DFT results

Formula, Space group, System, measured, Method, Remark, Result
YbNiSb, F-43m, "neutral Yb-on-Ni antisite, 24-atom cell", -, GGA-PBEsol, -, average outward relaxation of the first-neighbor shell around the defect 0.164 angstrom; maximum host-atom displacement 0.179 angstrom
Ba3Ge4, Immm, "(010)-oriented surface, 10.0 Å thick film", -, HSE06 hybrid DFT, -, calculated band gap 0.00 eV
TiBi2, Fddd, "(010) surface, 7.6 Å film", -, DFT-LDA, -, vacuum work function 4.38 eV
UAs2, P4/nmm, "(100)-oriented surface, 5.9 Å thick film", -, GGA-PBEsol, -, vacuum work function 3.77 eV
HfTiV2N4, R3m, "(11-20)-oriented surface, 6.0 Å thick film", -, HSE06 hybrid DFT, -, calculated band gap 0.00 eV
Rb2ScAgF6, Fm-3m, "neutral Ag_{Rb}, relative to the pure elements, supercell of 30 atoms", -, WC, doubtful: the cell's symmetry or starting geometry may have kept it from a lower structure, formation enthalpy 5.20 eV
MnNi2Zn, Fm-3m, -, -, GGA-PBEsol, -, mean density of states in a window of roughly ±0.4 eV centred on E_F 0.616 states/eV per atom; spin polarization around the Fermi energy -22.02 %; largest local magnetic moment (spin contribution) 3.253 μ_B
IrIn2O6, Pnnm, "(001)-oriented surface, 17.4 Å thick film", -, r²SCAN+D3(BJ), -, mean density of states in a window of roughly ±0.2 eV centred on E_F 0.522 states/eV per atom
Zn8S7Se, P-4m2, "In_{Zn} (site 3 of 4), 6.25% In doping", -, HSE06 hybrid DFT, -, calculated E_gap (HOMO-LUMO) 0.000 eV
AgCo2GaF8, Cmmm, "neutral H interstitial, 24-atom cell", -, PBEsol+DMFT, not the ground state, largest screened d-shell local moment in the paramagnetic phase 2.945 μ_B; maximum equal-time d-shell moment 2.955 μ_B
Mg2CdS2Se, Cmc21, "(100)-oriented surface, 6.2 Å thick film", -, HSE06 hybrid DFT, -, EA 3.04 eV
BaPdSn3, I4mm, -, -, HSE06 hybrid DFT, -, mean density of states in a window of roughly ±0.4 eV centred on E_F 0.301 states/eV per atom
YbBi2O4Cl, P4/mmm, "neutral Cl_{i}, relative to the pure elements, supercell of 32 atoms", -, GGA-PBEsol, -, formation enthalpy 1.77 eV
CoPtNi3, I4mm, "(110)-oriented surface, 5.5 Å thick film", -, r2SCAN meta-GGA, -, magnetic moment per atom 0.96 μB per atom
ZrSnS3Se, P1, "W substituting for Sn (5-fold site), 1 in 4", -, HSE06 hybrid DFT, doubtful: it includes the strain energy of another functional's geometry, substitutional energy 0.19 eV
Ta2VFe, Pm-3m, -, -, GGA-PBEsol, -, volume 14.4 Å³ per atom
BaCu2P4, Fddd, "(010)-oriented surface, 7.5 Å thick film", -, r2SCAN meta-GGA, -, vacuum work function 3.48 eV
SnGeSi4, I-4m2, "neutral Ge_{Si} (next to 2 Ge and 2 Si), 30 atoms/cell", -, r2SCAN meta-GGA, -, calculated widest gap in the density of states around E_F 0.458 eV; calculated E_gap (HOMO-LUMO) 0.458 eV
PtGeTe, P213, -, -, HSE06 hybrid DFT, doubtful: it includes the strain energy of another functional's geometry, formation energy -0.57 eV per atom
Li2MnTeO6, C2, "(100)-oriented surface, 4.7 Å thick film", -, HSE06 hybrid DFT, -, magnetic moment per atom 0.30 μB per atom
SnSe5, C2/m, "freestanding sheet, 1-layer", -, MACE-MPA-0+D3(BJ) (machine-learned potential), -, formation energy -0.04 eV per atom
wolframite InNbO4, -, -, bulk modulus = 179 GPa (wolframite), GGA-PBEsol, -, bulk modulus K 174 GPa
Fe2Pd6CuAg, Cm, -, -, GGA-PBEsol, doubtful: the cell and its end members may not have kept one structure, "E_mix (ref. FePd3Cu and FePd3Ag, both C2/m) 14.95 meV atom⁻¹"
MoCoGe4, Pmc21, "(110)-oriented surface, 9.5 Å thick film", -, GGA-PBEsol, -, calculated band gap 0.00 eV